DFT results

Calculations on a Tc substitutional on Zn in zinc(II) oxide (charge +1, spin 2, about Cs symmetry, nucleus: Zn with 4 O at 1.95 to 1.96 Å, 3.41 Å from the atom with the most spin, mean of 2 alike) with HSE06 (remark: the isotropic part lacks core polarization) yield an isotropic hyperfine coupling constant of ⁶⁷Zn of 2.82 MHz and a ⁶⁷Zn dipolar hyperfine coupling T (A∥ = a_iso + 2T) of 0.24 MHz. With HSE06, we obtain for N on O's site next to N on O's site in InGaZnO4 in P2/m (Ga and Zn ordered in rows, charge -1, spin 1/2, on the O site with 2 Ga and 2 Zn at a mean 2.03 Å and the O site with 2 Ga and 2 Zn at a mean 2.03 Å, about C1 symmetry, nucleus: Zn with 1 N at 1.98 Å and 3 O at 1.98 to 2.01 Å, 1.98 Å from the atom with the most spin) (remark: the isotropic part lacks core polarization) an isotropic hyperfine coupling constant of ⁶⁷Zn of -23.8 MHz and a ⁶⁷Zn dipolar hyperfine coupling T (A∥ = a_iso + 2T) of -1.37 MHz.